First-principles data

AgAlSnS₄ in No. 82; HSE06; theoretical smallest direct gap: 2.896 eV
Li₂SiS₃ in No. 36, pressure: 2 GPa; r2SCAN+D3(BJ) (remark: without LO-TO splitting); highest zone-center phonon: 612 cm-1
L12 CrPt₃, ε_biax = +1.5% in the (110) plane; PET-OMat-S (machine-learned potential); lowest optical phonon at the zone centre (negative if imaginary): 104.5 cm⁻¹
WTiN in No. 12, fixed WMoN cell; r2SCAN; theoretical band gap: 0.00 eV
Sn4HgPbS2Te4 in Cm; PBEsol; volume: 29.1 Å³/atom
In₂Al₂PSb₃ in No. 156; HSE06; theoretical smallest direct gap: 0.267 eV
Ge₄O₂SBr₂ in No. 12; HISS; theoretical band gap: 2.04 eV
Zn2SnTeSe3 in Cm; HISS+SOC; electron effective mass: 0.17 m_e